When a Bi-for-Te substitution (next to 3 Ti) in trigonal TiPtTe4 (P-3m1, no. 164) (1 out of 16) is calculated with optB88-vdW, the energy of substitution is 1.10 eV.

We ran MACE-MPA-0 (machine-learned potential) on a Te-for-Sn substitution in chalcopyrite CdSnAs2 (I-42d, no. 122) (1 out of 8) and found that its energy of substitution is 1.36 eV.

We ran DFT (LDA) on a Ru-for-Ga substitution in rhombohedral GaS (R-3m, no. 166) (1 out of 14) (remark: doubtful: it includes the strain energy of another functional's geometry) and found that its energy of substitution is 2.94 eV.

When an Al-for-Ga substitution in cubic Zr6AuGa (Pm-3, no. 200) (1 out of 4) is calculated with GAM (remark: doubtful: it includes the strain energy of another functional's geometry), the energy of substitution is 0.39 eV.

We ran DFT-r2SCAN on Al substituting for Ge (site 1 of 13) in SnGe13C2 (Cm) (1 in 39) and found that its energy of substitution is 0.11 eV.

When a Pb-for-In substitution (site 5 of 6) in monoclinic In8P5As3 (Cm, no. 8) (1 out of 16) is calculated with MS-PBEl (remark: doubtful: it includes the strain energy of another functional's geometry), the energy of substitution is 1.28 eV.

We ran TM on a S-for-Se substitution (next to 1 Se) in monoclinic LaSe2 (P21/c, no. 14) (1 out of 16) (remark: doubtful: it includes the strain energy of another functional's geometry) and found that its energy of substitution is -0.13 eV.

When Zn substituting for Rh in Ti2Rh (I4/mmm) (1 in 9) is calculated with DFT-HSE06, the energy of substitution is 2.19 eV.

When a Re-for-W substitution (site 5 of 5) in monoclinic W5MoIr5Cu (Pm, no. 6) (1 out of 10) is calculated with optB86b-vdW (remark: doubtful: it includes the strain energy of another functional's geometry), the energy of substitution is -0.05 eV.

When a S-for-N substitution in tetragonal Ca2PtAuN (P4/mmm, no. 123) (1 out of 8) is calculated with r2SCAN+SOC (remark: doubtful: it includes the strain energy of another functional's geometry), the energy of substitution is -0.21 eV.

When an As-for-N substitution in tetragonal CuPN2 (I-42d, no. 122) (1 out of 20) is calculated with DFT-HSE06 (remark: doubtful: two programs disagree under PBEsol), the energy of substitution is 3.39 eV.

When a Ga-for-Si substitution in tetragonal Hg2SiTe4 (I-4, no. 82) (1 out of 5) is calculated with DFT-PBEsol, the energy of substitution is -0.16 eV.

We ran DFT-r2SCAN on As substituting for Sb in Ga2SbS4 (I4/m) (1 in 4) and found that its energy of substitution is 0.63 eV.

When a Se-for-I substitution in a sheet of SrHI (1 out of 8) is calculated with DFT-PBEsol, the energy of substitution is 2.01 eV.

When a Lu-for-Zr substitution in monoclinic MgZrNb2O8 (P2, no. 3) (1 out of 4) is calculated with DFT-r2SCAN, the energy of substitution is 2.47 eV.

When a Se-for-P substitution in hexagonal MgNiP (P63/mmc, no. 194) (1 out of 8) is calculated with DFT-HSE06 (remark: doubtful: it includes the strain energy of another functional's geometry), the energy of substitution is -0.18 eV.

We ran DFT-r2SCAN on Fe substituting for Ru in Sr3CoRuO6 (R-3c) (1 in 4) and found that its energy of substitution is -0.82 eV.

We ran MACE-MPA-0 (machine-learned potential) on In substituting for Sn in Sn2Si3C2Ge3 (C2) (1 in 6) and found that its energy of substitution is 0.06 eV.

We ran PET-OMat-S (machine-learned potential) on a Ta-for-Ca substitution in monoclinic CaAl2O4 (P21/m, no. 11) (1 out of 4) and found that its energy of substitution is 6.79 eV.

We ran r2SCAN+rVV10 on a Co-for-Zn substitution (site 2 of 5) in monoclinic ZnS (Cm, no. 8) (1 out of 15) and found that its energy of substitution is 1.10 eV.

We ran AM05 on Sn substituting for Sb in Sr4SbTe3 (Pm-3m) (1 in 4) (remark: doubtful: it includes the strain energy of another functional's geometry) and found that its energy of substitution is 1.05 eV.

When Bi substituting for Sc in Sc4C3 (I-43d) (1 in 16) is calculated with optPBE-vdW, the energy of substitution is 4.19 eV.

We ran DFT-r2SCAN on a Co-for-Fe substitution in tetragonal Fe2PtNiN (P4/mmm, no. 123) (1 out of 12) and found that its energy of substitution is 0.36 eV.

When a Br-for-Se substitution in rhombohedral CdHg3SeTe3 (R3m, no. 160) (1 out of 4) is calculated with DFT-PBEsol, the energy of substitution is -0.04 eV.